Relaxed structures from a DFT study of a free-standing (010) film of 6 cation layers cut from polar orthorhombic (Pca21) Hf0.5Zr0.5O2; polar axis c, Hf and Zr in alternate planes, 2×1 cell, bare, doped with 2 Y for Hf and 1 O vacancy per 53 Å² cell

They can include metastable forms, forms that only their symmetry keeps from distorting, and reference structures, such as a clean host or a free molecule. Many lattices were held, and may come from another functional. Learned potentials proposed many of the starting structures, and made any amorphous part.

A film (10 Hf, 47 O, 2 Y and 12 Zr atoms), relaxed in r2SCAN+rVV10:
71
Lattice="10.1229 0 0 -0.0189 5.2481 0 0 0 28.8" pbc="T T F"
O 2.15 4.447 7.016
O 5.013 4.365 7.036
O 10.056 1.369 7.206
O 7.23 1.44 7.339
Zr 3.497 3.457 7.98
Hf 6.245 0.023 8.274
Hf 1.172 0.309 8.305
Zr 8.758 2.213 8.384
O 2.333 1.931 8.886
O 7.52 3.869 9.129
O 0.005 3.884 9.15
O 5.039 1.139 9.498
O 4.962 3.737 9.494
O 2.542 4.528 9.588
O 7.579 1.136 9.83
O 10.1 1.28 9.855
Hf 6.262 2.6 10.579
Hf 1.33 2.854 10.571
Zr 8.815 4.929 10.655
Zr 4.11 5.114 10.874
O 8.128 3.143 11.568
O 3.125 3.167 11.61
O 0.488 4.421 11.669
O 5.761 4.266 11.776
O 5.452 1.559 12.156
O 8.211 0.549 12.428
O 2.996 0.578 12.373
O 0.646 1.876 12.358
Hf 1.227 0.098 13.34
Zr 3.74 2.361 13.346
Zr 8.918 2.375 13.284
Hf 6.396 0.066 13.421
O 5.072 3.735 14.299
O 2.504 3.931 14.306
O 7.601 3.909 14.333
O 0.006 3.773 14.356
O 5.083 1.149 14.688
O 0.015 1.151 14.737
O 2.519 1.293 14.736
O 7.6 1.316 14.718
Hf 1.259 2.707 15.694
Hf 6.344 2.71 15.682
Zr 3.788 4.984 15.674
Zr 8.861 4.988 15.722
O 3.126 3.181 16.619
O 5.689 4.486 16.62
O 8.182 3.189 16.671
O 0.573 4.434 16.74
O 3.113 0.547 17.407
O 8.177 0.59 17.43
O 0.605 1.819 17.422
O 5.638 1.842 17.404
Zr 3.784 2.333 18.337
Hf 1.251 0.09 18.447
Hf 6.307 0.121 18.368
Zr 8.876 2.371 18.409
O 5.024 3.869 19.221
O 2.537 3.817 19.259
O 7.5 3.898 19.266
O 10.091 3.842 19.449
O 7.55 1.313 19.748
O 0.012 1.166 19.801
O 2.584 1.277 19.752
O 5.085 1.146 19.924
Zr 6.307 2.828 20.657
Zr 3.714 4.868 20.667
Y 8.725 4.992 20.736
Y 1.316 2.716 20.758
O 2.039 4.516 21.72
O 7.876 3.309 21.784
O 4.902 3.724 21.782

A film (10 Hf, 47 O, 2 Y and 12 Zr atoms), relaxed in r2SCAN+rVV10:
71
Lattice="10.1229 0 0 -0.0189 5.2481 0 0 0 29" pbc="T T F"
O 4.95 4.406 7.043
O 2.088 4.491 7.02
O 9.99 1.412 7.208
O 7.162 1.486 7.34
Zr 3.432 3.5 7.987
Hf 6.179 0.07 8.279
Hf 1.107 0.354 8.308
Zr 8.692 2.26 8.383
O 2.268 1.975 8.892
O 7.453 3.918 9.135
O 10.062 3.93 9.149
O 4.975 1.183 9.507
O 4.899 3.784 9.504
O 2.477 4.571 9.592
O 7.513 1.186 9.831
O 10.033 1.329 9.854
Hf 6.196 2.646 10.585
Hf 1.263 2.9 10.577
Zr 8.752 4.98 10.655
Zr 4.039 5.158 10.883
O 3.052 3.216 11.626
O 8.051 3.2 11.575
O 0.428 4.477 11.66
O 5.658 4.284 11.814
O 5.385 1.595 12.16
O 2.931 0.636 12.375
O 8.136 0.597 12.421
O 0.571 1.925 12.355
Hf 1.159 0.154 13.335
Zr 8.839 2.43 13.292
Hf 6.334 0.108 13.425
Zr 3.7 2.408 13.352
O 10.057 3.841 14.324
O 2.456 3.989 14.306
O 7.522 3.967 14.349
O 5.02 3.756 14.375
O 5.038 1.17 14.712
O 10.069 1.204 14.73
O 2.47 1.348 14.742
O 7.529 1.381 14.699
Hf 1.196 2.764 15.641
Zr 3.763 5.007 15.68
Zr 8.745 5.049 15.721
Hf 6.294 2.727 15.776
O 8.127 3.246 16.656
O 3.007 3.297 16.694
O 0.411 4.466 16.715
O 5.561 4.488 16.756
O 3.115 0.68 17.4
O 7.976 0.705 17.376
O 0.557 1.937 17.361
O 5.55 1.899 17.481
Hf 1.332 0.112 18.228
Zr 8.83 2.344 18.396
Hf 6.218 0.13 18.492
Zr 3.704 2.422 18.452
O 7.504 3.899 19.192
O 2.221 3.826 19.272
O 10.006 0.817 19.403
O 4.885 3.857 19.511
O 2.393 1.265 19.786
O 4.963 1.156 19.891
O 7.604 1.279 19.859
O 9.751 3.417 20.189
Y 6.369 2.792 20.726
Y 3.423 4.87 20.772
Zr 8.778 5.101 20.881
Zr 1.08 2.296 20.971
O 2.48 3.284 21.932
O 7.259 4.354 21.899
O 0.016 0.925 21.98

A film (10 Hf, 47 O, 2 Y and 12 Zr atoms), relaxed in r2SCAN+rVV10:
71
Lattice="10.1229 0 0 -0.0189 5.2481 0 0 0 28.9" pbc="T T F"
O 5.008 4.411 7.013
O 2.144 4.492 6.994
O 10.05 1.416 7.183
O 7.223 1.487 7.316
Zr 3.491 3.503 7.957
Hf 6.239 0.07 8.251
Hf 1.166 0.356 8.282
Zr 8.751 2.26 8.36
O 2.326 1.978 8.863
O -0.001 3.933 9.127
O 7.514 3.918 9.106
O 5.034 1.187 9.476
O 4.957 3.785 9.472
O 2.537 4.575 9.564
O 7.572 1.185 9.807
O 10.093 1.329 9.831
Hf 1.323 2.903 10.548
Hf 6.257 2.649 10.557
Zr 8.809 4.979 10.632
Zr 4.103 5.163 10.851
O 8.122 3.192 11.545
O 3.118 3.217 11.588
O 0.482 4.472 11.644
O 5.752 4.313 11.756
O 5.446 1.608 12.135
O 2.989 0.63 12.348
O 0.638 1.926 12.333
O 8.202 0.599 12.406
Hf 1.221 0.149 13.315
Zr 3.733 2.41 13.324
Zr 8.909 2.422 13.261
Hf 6.386 0.114 13.4
O -0.003 3.823 14.328
O 5.062 3.787 14.283
O 2.498 3.98 14.279
O 7.591 3.955 14.307
O 0.006 1.202 14.707
O 5.076 1.197 14.668
O 2.513 1.341 14.714
O 7.592 1.357 14.704
Hf 1.262 2.763 15.672
Hf 6.324 2.753 15.66
Zr 3.777 5.028 15.663
Zr 8.86 5.035 15.685
O 3.118 3.238 16.607
O 8.191 3.221 16.621
O 5.662 4.518 16.623
O 0.592 4.506 16.687
O 3.122 0.619 17.398
O 8.164 0.6 17.428
O 0.579 1.872 17.389
O 5.65 1.886 17.38
Zr 8.833 2.366 18.329
Hf 1.302 0.151 18.39
Hf 6.233 0.161 18.38
Zr 3.793 2.418 18.375
O 2.503 3.883 19.245
O 7.5 3.898 19.199
O 4.997 3.92 19.269
O 10.08 3.873 19.321
O 0 1.17 19.776
O 5.033 1.22 19.832
O 7.562 1.278 19.788
O 2.546 1.372 19.763
Zr 8.742 4.971 20.4
Zr 3.701 4.962 20.677
Y 1.249 2.798 20.779
Y 6.312 2.874 20.867
O 2.021 4.538 21.708
O 8.3 3.693 21.756
O 4.963 4.142 21.906

A film (10 Hf, 47 O, 2 Y and 12 Zr atoms), relaxed in r2SCAN+rVV10:
71
Lattice="10.1229 0 0 -0.0189 5.2481 0 0 0 28.9" pbc="T T F"
O 5.005 4.435 7.039
O 2.143 4.511 7.017
O 10.046 1.433 7.207
O 7.219 1.51 7.343
Zr 3.49 3.524 7.981
Hf 6.237 0.091 8.277
Hf 1.165 0.376 8.305
Zr 8.75 2.28 8.385
O 2.325 1.998 8.885
O 7.513 3.938 9.132
O -0.003 3.951 9.149
O 5.032 1.207 9.503
O 4.957 3.805 9.497
O 2.536 4.595 9.587
O 7.571 1.204 9.833
O 10.092 1.347 9.854
Hf 6.255 2.667 10.582
Hf 1.322 2.921 10.571
Zr 8.808 4.997 10.655
Zr 4.103 5.179 10.877
O 3.118 3.234 11.609
O 8.12 3.211 11.568
O 0.484 4.493 11.663
O 5.747 4.326 11.787
O 5.448 1.624 12.161
O 8.198 0.614 12.432
O 2.987 0.651 12.369
O 0.635 1.945 12.352
Hf 1.219 0.169 13.334
Zr 3.735 2.427 13.345
Zr 8.904 2.439 13.285
Hf 6.387 0.129 13.428
O -0.008 3.842 14.336
O 5.06 3.804 14.315
O 2.501 3.998 14.292
O 7.592 3.971 14.339
O 0.002 1.224 14.72
O 5.076 1.213 14.692
O 2.514 1.359 14.736
O 7.592 1.373 14.737
Hf 1.26 2.787 15.682
Hf 6.32 2.767 15.695
Zr 3.776 5.045 15.681
Zr 8.867 5.054 15.706
O 3.113 3.264 16.63
O 8.183 3.244 16.667
O 0.617 4.547 16.659
O 5.667 4.539 16.651
O 3.13 0.644 17.423
O 0.578 1.898 17.397
O 5.65 1.9 17.405
O 8.167 0.603 17.463
Hf 1.316 0.172 18.388
Hf 6.251 0.177 18.398
Zr 3.738 2.434 18.411
Zr 8.837 2.38 18.36
O 10.091 3.928 19.215
O 2.482 3.922 19.293
O 4.979 3.918 19.267
O 7.506 3.901 19.317
O 0.015 1.174 19.783
O 5.021 1.261 19.794
O 7.576 1.303 19.823
O 2.53 1.373 19.851
Zr 8.831 4.982 20.417
Zr 3.739 4.985 20.7
Y 6.234 2.817 20.794
Y 1.148 2.896 20.887
O 9.18 3.621 21.723
O 5.301 4.419 21.81
O 2.311 4.355 21.883

A film (10 Hf, 47 O, 2 Y and 12 Zr atoms), relaxed in r2SCAN+rVV10:
71
Lattice="10.1229 0 0 -0.0189 5.2481 0 0 0 29.1" pbc="T T F"
O 4.878 4.432 7.039
O 2.017 4.512 7.016
O 9.919 1.431 7.204
O 7.09 1.508 7.338
Zr 3.362 3.523 7.983
Hf 6.109 0.091 8.277
Hf 1.036 0.375 8.304
Zr 8.622 2.28 8.381
O 2.198 1.996 8.887
O 7.383 3.937 9.132
O 9.992 3.95 9.145
O 4.904 1.204 9.506
O 4.829 3.804 9.499
O 2.407 4.592 9.589
O 7.443 1.205 9.828
O 9.963 1.348 9.851
Hf 6.126 2.666 10.582
Hf 1.193 2.92 10.573
Zr 8.681 4.998 10.651
Zr 3.969 5.177 10.88
O 2.984 3.233 11.62
O 7.984 3.216 11.572
O 0.358 4.495 11.656
O 5.595 4.309 11.806
O 5.315 1.617 12.16
O 8.067 0.613 12.419
O 2.862 0.652 12.376
O 0.502 1.943 12.354
Hf 1.086 0.172 13.332
Zr 3.628 2.428 13.349
Zr 8.769 2.444 13.289
Hf 6.262 0.129 13.424
O 9.986 3.857 14.322
O 2.379 4.004 14.301
O 7.45 3.982 14.344
O 4.946 3.783 14.361
O 4.965 1.2 14.712
O 9.999 1.219 14.733
O 2.399 1.364 14.74
O 7.458 1.396 14.694
Hf 1.121 2.779 15.639
Zr 3.682 5.034 15.67
Zr 8.679 5.053 15.726
Hf 6.235 2.755 15.763
O 8.074 3.249 16.65
O 2.941 3.311 16.674
O 0.344 4.468 16.729
O 5.511 4.536 16.714
O 3.045 0.683 17.405
O 7.912 0.715 17.374
O 0.523 1.932 17.372
O 5.476 1.958 17.49
Hf 1.244 0.103 18.276
Hf 6.144 0.196 18.43
Zr 3.567 2.437 18.434
Zr 8.828 2.353 18.413
O 7.387 3.91 19.129
O 2.192 3.841 19.274
O 9.922 0.806 19.435
O 4.805 3.933 19.447
O 2.332 1.263 19.79
O 7.482 1.343 19.834
O 4.899 1.246 19.914
O 9.696 3.383 20.104
Zr 6.262 2.843 20.424
Y 3.373 4.901 20.831
Zr 1.025 2.315 20.99
Y 8.686 5.097 21.029
O 2.423 3.35 21.935
O 6.863 3.952 21.854
O 0.101 1.01 22.084

A film (10 Hf, 47 O, 2 Y and 12 Zr atoms), relaxed in r2SCAN+rVV10:
71
Lattice="10.1229 0 0 -0.0189 5.2481 0 0 0 29.3" pbc="T T F"
O 4.957 4.389 7.019
O 2.103 4.487 7.009
O 9.99 1.406 7.191
O 7.167 1.487 7.31
Zr 3.448 3.506 7.982
Hf 6.173 0.082 8.251
Hf 1.11 0.346 8.284
Zr 8.684 2.253 8.364
O 2.27 1.974 8.85
O 7.454 3.921 9.065
O 10.074 3.923 9.134
O 4.955 1.204 9.465
O 4.898 3.817 9.497
O 2.474 4.577 9.605
O 7.494 1.177 9.81
O 10.036 1.309 9.835
Hf 1.307 2.887 10.526
Hf 6.172 2.655 10.568
Zr 8.741 4.969 10.598
Zr 4.083 5.177 10.906
O 8.045 3.164 11.461
O 3.074 3.168 11.608
O 0.364 4.339 11.715
O 5.746 4.334 11.784
O 5.32 1.589 12.098
O 0.665 1.824 12.276
O 8.242 0.511 12.419
O 2.963 0.524 12.453
Zr 8.975 2.479 13.098
Hf 1.132 0.097 13.328
Hf 6.398 0.222 13.429
Zr 3.694 2.386 13.363
O 7.324 1.983 14.177
O 4.996 3.782 14.296
O 2.366 3.892 14.342
O 9.962 3.833 14.422
O 10.001 1.201 14.643
O 5.025 1.17 14.747
O 2.391 1.338 14.726
O 7.393 4.476 14.866
Zr 3.748 4.981 15.533
Hf 1.066 2.693 15.679
Hf 6.463 2.79 15.91
Zr 8.889 0.011 15.989
O 8.015 1.633 16.689
O 2.529 3.595 16.903
O 5.021 4.072 16.906
O 0.136 4.126 16.999
O 3.165 0.879 17.152
O 0.464 1.485 17.318
O 7.643 4.059 17.333
O 5.584 1.698 17.492
Zr 3.889 2.577 18.152
Zr 1.628 5.243 18.162
Y 8.993 2.743 18.479
Y 6.204 5.123 18.555
O 2.918 4.137 19.434
O 7.76 1.17 19.498
O 2.494 1.574 19.458
O 5.226 3.347 19.678
O 0.301 4.343 19.682
O 7.804 3.765 20.283
Hf 1.547 2.965 20.533
O 5.223 0.796 20.551
O 10.11 1.748 20.576
Zr 8.843 0.21 20.865
Hf 6.554 2.298 21.063
Zr 4.247 4.406 21.195
O 2.517 3.721 22.034
O 7.741 1.114 22.169
O 5.511 3.422 22.291

A film (10 Hf, 47 O, 2 Y and 12 Zr atoms), relaxed in r2SCAN+rVV10:
71
Lattice="10.1229 0 0 -0.0189 5.2481 0 0 0 29.2" pbc="T T F"
O 4.975 4.323 7
O 2.115 4.416 6.982
O 10.013 1.335 7.166
O 7.186 1.405 7.296
Zr 3.458 3.426 7.95
Hf 6.18 5.241 8.237
Hf 1.13 0.277 8.266
Zr 8.71 2.183 8.339
O 2.291 1.899 8.846
O 7.474 3.841 9.088
O 10.089 3.851 9.109
O 4.988 1.11 9.456
O 4.916 3.715 9.465
O 2.497 4.496 9.563
O 7.53 1.114 9.791
O 10.054 1.25 9.81
Hf 6.201 2.565 10.544
Hf 1.297 2.825 10.526
Zr 8.772 4.911 10.604
Zr 4.074 5.088 10.859
O 8.043 3.121 11.532
O 3.077 3.126 11.595
O 0.436 4.368 11.641
O 5.696 4.209 11.77
O 5.389 1.494 12.105
O 0.592 1.83 12.293
O 2.956 0.525 12.361
O 8.214 0.473 12.383
Zr 8.897 2.41 13.199
Hf 1.17 0.089 13.293
Zr 3.753 2.341 13.321
Hf 6.385 0.028 13.401
O 5.061 3.675 14.318
O 10.068 3.793 14.337
O 2.447 3.9 14.315
O 7.481 1.518 14.435
O 7.547 4.045 14.57
O 5.068 1.055 14.702
O 10.072 1.165 14.689
O 2.447 1.346 14.658
Hf 1.134 2.696 15.65
Zr 3.776 4.937 15.555
Zr 8.767 5.171 15.785
Hf 6.467 2.603 15.937
O 7.959 1.361 16.866
O 2.539 3.608 16.894
O 5.051 4.012 16.89
O 0.12 4.223 16.889
O 3.131 0.892 17.095
O 7.633 3.886 17.158
O 0.551 1.624 17.373
O 5.53 1.61 17.469
Zr 1.615 0.015 18.119
Zr 3.878 2.567 18.153
Y 9.028 2.722 18.436
Y 6.327 5.095 18.483
O 2.918 4.139 19.384
O 7.789 1.195 19.511
O 2.533 1.561 19.469
O 5.253 3.368 19.61
O 0.304 4.34 19.635
O 7.809 3.801 20.197
O 5.259 0.819 20.469
Hf 1.565 2.976 20.502
O 0.012 1.745 20.586
Zr 8.856 0.225 20.871
Hf 6.565 2.318 21.009
Zr 4.261 4.446 21.111
O 2.536 3.764 21.981
O 7.736 1.14 22.152
O 5.52 3.464 22.218

A film (10 Hf, 47 O, 2 Y and 12 Zr atoms), relaxed in r2SCAN+rVV10:
71
Lattice="10.1229 0 0 -0.0189 5.2481 0 0 0 29" pbc="T T F"
O 5.026 4.385 7.023
O 2.163 4.458 6.992
O 10.07 1.39 7.177
O 7.241 1.462 7.304
Zr 3.51 3.478 7.966
Hf 6.259 0.052 8.253
Hf 1.182 0.325 8.278
Zr 8.768 2.24 8.348
O 2.345 1.948 8.867
O 0.017 3.903 9.121
O 7.532 3.902 9.117
O 5.054 1.16 9.482
O 4.98 3.756 9.488
O 2.556 4.548 9.563
O 7.588 1.179 9.793
O 10.105 1.299 9.819
Hf 1.336 2.871 10.535
Hf 6.272 2.62 10.577
Zr 8.808 4.968 10.631
Zr 4.127 5.137 10.862
O 3.101 3.237 11.623
O 8.111 3.19 11.575
O 0.465 4.432 11.644
O 5.724 4.247 11.817
O 5.45 1.567 12.141
O 2.984 0.658 12.296
O 0.634 1.913 12.303
O 8.179 0.597 12.369
Hf 1.266 0.086 13.267
Zr 3.77 2.413 13.33
Zr 8.952 2.418 13.26
Hf 6.411 0.079 13.431
O 2.517 3.958 14.322
O 5.023 3.846 14.387
O 10.086 3.861 14.44
O 7.635 3.977 14.424
O 0.043 1.093 14.559
O 5.08 1.147 14.673
O 2.563 1.329 14.668
O 7.643 1.316 14.671
Zr 3.706 5.064 15.59
Zr 8.905 5.164 15.693
Y 1.124 2.602 15.847
Y 6.402 2.727 15.808
O 9.167 1.798 16.789
O 2.589 3.843 16.982
O 5.021 4.127 17.038
O 7.622 4.207 17.246
O 0.091 4.319 17.247
O 2.575 1.157 17.32
O 5.482 1.435 17.45
Zr 3.903 2.635 18.048
Zr 8.981 2.943 18.444
Hf 1.564 5.081 18.57
Hf 6.236 5.122 18.575
O 0.212 1.392 19.195
O 7.697 1.394 19.18
O 2.677 3.548 19.451
O 5.16 3.536 19.458
O 0.167 3.944 19.922
O 7.662 3.984 19.936
O 2.604 0.825 20.152
O 5.288 0.812 20.201
Zr 8.994 0.391 20.668
Hf 1.421 2.373 20.836
Hf 6.443 2.408 20.831
Zr 3.928 4.466 21.001
O 0.246 1.18 21.829
O 7.663 1.248 21.819
O 2.496 3.536 21.999
O 5.358 3.538 22.008

A film (10 Hf, 47 O, 2 Y and 12 Zr atoms), relaxed in r2SCAN+rVV10:
71
Lattice="10.1229 0 0 -0.0189 5.2481 0 0 0 29.1" pbc="T T F"
O 4.956 4.397 7.034
O 2.092 4.46 6.991
O 9.999 1.397 7.174
O 7.168 1.469 7.31
Zr 3.439 3.484 7.969
Hf 6.189 0.061 8.264
Hf 1.111 0.33 8.275
Zr 8.699 2.25 8.346
O 2.276 1.952 8.87
O 7.461 3.913 9.132
O 10.067 3.91 9.115
O 4.988 1.164 9.498
O 4.913 3.756 9.499
O 2.487 4.55 9.556
O 7.519 1.195 9.801
O 10.03 1.307 9.81
Hf 1.258 2.879 10.535
Hf 6.201 2.626 10.59
Zr 8.738 4.984 10.637
Zr 4.051 5.139 10.867
O 8.023 3.21 11.588
O 3.003 3.281 11.65
O 0.396 4.455 11.624
O 5.614 4.228 11.863
O 2.885 0.715 12.232
O 5.378 1.561 12.161
O 0.525 1.932 12.289
O 8.088 0.598 12.381
Hf 1.203 0.121 13.245
Zr 3.727 2.443 13.321
Zr 8.857 2.432 13.268
Hf 6.331 0.079 13.46
O 2.451 4.007 14.348
O 4.959 3.841 14.436
O 10.01 3.894 14.395
O 7.557 3.99 14.462
O 10.103 1.122 14.55
O 2.5 1.363 14.586
O 5.016 1.148 14.726
O 7.558 1.34 14.683
Zr 3.64 5.095 15.631
Zr 8.845 5.198 15.669
Y 1.096 2.654 15.775
Y 6.318 2.748 15.871
O 9.096 1.886 16.749
O 2.517 3.801 17.045
O 2.6 1.158 17.125
O 4.954 4.188 17.124
O 0.062 4.426 17.197
O 7.576 4.263 17.264
O 5.435 1.495 17.583
Zr 3.799 2.623 18.194
Zr 8.988 3.012 18.392
Hf 1.599 5.216 18.466
Hf 6.223 5.137 18.599
O 0.237 1.492 19.106
O 7.726 1.442 19.184
O 5.23 3.51 19.549
O 2.816 3.971 19.506
O 2.798 1.356 19.717
O 0.244 4.033 19.847
O 7.745 4.044 19.951
O 5.42 0.786 20.377
Zr 9.124 0.463 20.599
Hf 1.518 2.578 20.74
Hf 6.59 2.421 20.852
Zr 4.157 4.484 21.132
O 0.52 1.177 21.665
O 7.907 1.363 21.835
O 2.607 3.6 22.015
O 5.498 3.49 22.109

A film (10 Hf, 47 O, 2 Y and 12 Zr atoms), relaxed in r2SCAN+rVV10:
71
Lattice="10.1229 0 0 -0.0189 5.2481 0 0 0 29.1" pbc="T T F"
O 5.15 4.394 7.019
O 2.297 4.495 7.02
O 0.062 1.412 7.21
O 7.367 1.497 7.313
Zr 3.645 3.513 7.989
Hf 6.365 0.092 8.249
Hf 1.308 0.353 8.298
Zr 8.877 2.256 8.379
O 2.466 1.982 8.86
O 7.646 3.926 9.056
O 0.153 3.928 9.156
O 5.146 1.222 9.456
O 5.091 3.84 9.498
O 2.665 4.586 9.615
O 7.685 1.174 9.812
O 0.117 1.311 9.863
Hf 1.51 2.893 10.539
Hf 6.369 2.672 10.557
Zr 8.937 4.966 10.602
Zr 4.269 5.196 10.913
O 8.255 3.152 11.44
O 3.274 3.183 11.599
O 0.542 4.303 11.774
O 5.958 4.358 11.772
O 5.493 1.618 12.077
O 0.912 1.819 12.32
O 8.462 0.494 12.419
O 3.14 0.527 12.456
Zr 9.238 2.526 13.085
Hf 1.305 0.084 13.394
Hf 6.604 0.298 13.362
Zr 3.82 2.391 13.371
O 7.56 2.055 14.077
O 5.081 3.862 14.29
O 2.539 3.893 14.367
O 10.017 3.928 14.477
O 0.055 1.181 14.69
O 5.193 1.212 14.663
O 2.64 1.295 14.796
O 7.43 4.669 14.984
Zr 3.937 5.036 15.518
Y 6.549 2.742 15.85
Y 1.228 2.733 15.85
Zr 9 0.029 15.972
O 8.616 1.864 16.799
O 5.089 4.032 17.001
O 2.634 4.139 17.028
O 0.065 4.214 17.33
O 5.243 1.347 17.424
O 2.215 1.472 17.533
O 7.628 4.303 17.535
Zr 3.803 2.717 18.051
Zr 8.808 2.971 18.615
Hf 1.466 5.157 18.65
Hf 6.103 5.166 18.634
O 0.008 1.379 19.247
O 7.52 1.419 19.31
O 2.557 3.572 19.498
O 5.045 3.571 19.492
O 0.036 3.985 19.999
O 7.549 3.955 20.132
O 2.432 0.829 20.273
O 5.121 0.836 20.26
Zr 8.833 0.403 20.791
Hf 1.272 2.42 20.888
Hf 6.282 2.408 20.943
Zr 3.773 4.489 21.054
O 7.474 1.228 21.938
O 0.071 1.267 21.904
O 5.171 3.548 22.081
O 2.329 3.571 22.056
